Calculated properties

The (101) surface plane of Co4Ir (space group I4/mmm) (slab thickness = 7.6 Å) was studied in PBEsol, where its electron work function equals 4.62 eV. Within r²SCAN, the (100) surface of TiCuGeSi (space group P4/nmm) (10.8 Å film) is found to have an electron work function of 4.63 eV. Within SG4, the (100) surface plane of Ag2RhZr (space group I4/mmm) (slab thickness = 7.6 Å) is found to have an electron work function of 4.14 eV. The (110) surface plane of In5Rh4Ir (space group P4/mmm) (slab thickness = 8.8 Å) was studied in r²SCAN, where its electron work function equals 4.62 eV. The (010) surface of Y2Rh2In (space group Immm) (5.8 Å film) was studied in PBEsol, where its electron work function equals 3.87 eV. Within r2SCAN+SOC, a neutral Cl-site vacancy in a sheet of AgBrCl (supercell of 36 atoms) (remark: doubtful) is found to have an electron work function of 6.69 eV. Within HSE06, the (10-10) surface plane of AgZr2Sc6 (space group P-62m) (slab thickness = 7.3 Å) is found to have an electron work function of 3.70 eV. The (110) surface of Sc3Ir2Sn (space group P4/mmm) (8.8 Å film) was studied in HSE06, where its electron work function equals 3.90 eV.